Relaxed structures from a DFT study of the reaction Cu(dmap)2* → Cu(CH3N(CH3)CH2CH(CH2)O)(dmap)* + H* on Al-terminated θ-CuAl2(001) precovered with 2.7 CH3CH(CH2)CH3 per nm²

They can include metastable forms and reference structures, such as a clean host or a free molecule. Learned potentials proposed many of the starting structures, and made any amorphous part.

A slab (Al80C20Cu30H45), relaxed in rev-vdW-DF2 with the first 60 atoms held:
175
Lattice="13.5152 0 0 0 13.5152 0 0 0 27.5" pbc="T T F"
Al 2.275 0.068 6
Al 5.474 0.428 6
Al 13.447 2.275 6
Al 3.131 2.635 6
Al 7.681 2.771 6
Al 10.88 3.131 6
Al 5.338 4.978 6
Al 8.537 5.338 6
Al 13.087 5.474 6
Al 2.771 5.834 6
Al 10.744 7.681 6
Al 0.428 8.041 6
Al 4.978 8.177 6
Al 8.177 8.537 6
Al 2.635 10.384 6
Al 5.834 10.744 6
Al 10.384 10.88 6
Al 0.068 11.24 6
Al 8.041 13.087 6
Al 11.24 13.447 6
Cu 0 0 7.218
Cu 9.461 1.352 7.218
Cu 5.406 2.703 7.218
Cu 1.352 4.055 7.218
Cu 10.812 5.406 7.218
Cu 6.758 6.758 7.218
Cu 2.703 8.109 7.218
Cu 12.164 9.461 7.218
Cu 8.109 10.812 7.218
Cu 4.055 12.164 7.218
Al 3.987 0.924 8.435
Al 7.186 1.284 8.435
Al 11.736 1.419 8.435
Al 1.419 1.779 8.435
Al 9.393 3.627 8.435
Al 12.591 3.987 8.435
Al 3.627 4.122 8.435
Al 6.826 4.482 8.435
Al 1.284 6.33 8.435
Al 4.482 6.69 8.435
Al 9.033 6.826 8.435
Al 12.232 7.186 8.435
Al 6.69 9.033 8.435
Al 9.889 9.393 8.435
Al 0.924 9.529 8.435
Al 4.122 9.889 8.435
Al 12.096 11.736 8.435
Al 1.779 12.096 8.435
Al 6.33 12.232 8.435
Al 9.529 12.591 8.435
Cu 0 0 9.653
Cu 9.461 1.352 9.653
Cu 5.406 2.703 9.653
Cu 1.352 4.055 9.653
Cu 10.812 5.406 9.653
Cu 6.758 6.758 9.653
Cu 2.703 8.109 9.653
Cu 12.164 9.461 9.653
Cu 8.109 10.812 9.653
Cu 4.055 12.164 9.653
Al 2.816 5.815 10.748
Al 2.278 0.077 10.814
Al 5.509 0.418 10.779
Al 13.382 2.312 10.75
Al 7.711 2.788 10.795
Al 5.328 4.967 10.819
Al 8.555 5.309 10.777
Al 10.722 7.675 10.793
Al 0.421 8.035 10.816
Al 4.962 8.169 10.837
Al 8.186 8.525 10.807
Al 5.816 10.717 10.812
Al 10.399 10.893 10.822
Al 8.048 13.095 10.813
Al 11.247 13.452 10.834
Al 3.148 2.664 10.874
Al 10.839 3.152 10.862
Al 13.079 5.429 10.883
Al 2.59 10.405 10.857
Al 0.108 11.219 10.872
Cu 9.48 1.39 12.143
Cu 5.425 2.741 12.135
Cu 1.385 4.053 12.132
Cu 6.742 6.74 12.116
Cu 2.679 8.151 12.134
Cu 12.189 9.458 12.141
Cu 8.11 10.803 12.125
Cu 4.025 12.157 12.133
Cu 0.023 13.482 12.13
Cu 10.824 5.32 12.194
Al 3.998 0.971 13.017
Al 11.843 1.622 12.971
Al 1.426 1.813 13.023
Al 7.085 4.421 12.952
Al 1.297 6.299 13.008
Al 4.394 6.484 12.986
Al 12.248 7.119 13.013
Al 7.197 1.24 13.062
Al 9.027 6.813 13.067
Al 6.666 9.013 13.098
Al 9.866 9.303 13.069
Al 4.188 9.864 13.079
Al 12.01 11.763 13.075
Al 6.344 12.282 13.061
Al 9.535 12.606 13.108
Al 3.639 3.942 13.542
Al 0.737 8.963 13.515
Al 1.972 12.635 13.492
Al 9.69 3.516 13.586
Al 12.74 4.13 13.578
H 4.467 11.73 15.441
H 5.973 2.563 15.49
C 3.406 3.725 15.54
C 13.137 4.42 15.545
H 5.924 5.149 15.461
H 9.815 6.084 15.455
H 2.466 7.189 15.513
C 0.527 9.237 15.497
C 1.834 12.58 15.496
H 8.228 3.104 15.564
C 9.326 3.258 15.571
H 0.443 5.16 15.566
H 0.103 10.249 15.633
H 3.427 0.509 15.72
H 12.044 1.815 15.688
H 2.885 2.768 15.719
H 0.924 13.18 15.696
H 9.753 2.275 15.841
H 2.662 4.516 15.757
H 13.22 8.544 15.769
H 0.895 2.718 15.872
H 1.611 11.566 15.856
H 12.282 4.941 16.012
H 8.165 5.766 16.068
H 2.574 9.603 16.094
C 9.236 5.708 16.319
C 3.029 13.152 16.28
C 0.059 3.216 16.405
C 5.352 5.138 16.409
H 4.691 6.018 16.403
C 4.165 12.138 16.421
C 5.488 2.624 16.481
C 4.561 3.837 16.548
C 2.133 7.549 16.503
C 1.706 9.016 16.455
H 4.933 1.687 16.635
C 12.504 2.146 16.634
C 9.657 4.281 16.669
H 10.749 4.294 16.803
H 1.295 6.913 16.832
H 5.055 12.594 16.884
H 12.943 1.259 17.119
H 3.853 11.291 17.054
H 6.282 2.674 17.241
H 6.074 5.258 17.232
H 9.423 6.403 17.154
H 2.967 7.4 17.207
H 11.7 2.514 17.288
H 1.829 0.926 17.572
H 4.106 3.842 17.561
H 1.427 4.402 17.643
C 2.598 0.145 17.661
C 0.591 3.698 17.762
C 1.361 9.499 17.87
H 1.06 10.558 17.872
H 7.955 3.892 17.982
C 9.055 3.86 18.017
H 3.449 0.567 18.219
H 9.35 2.832 18.28
H 13.304 4.218 18.314
H 0.52 8.912 18.275
H 2.177 12.836 18.26
H 0.937 2.86 18.388
H 2.216 9.383 18.555
H 9.386 4.529 18.827
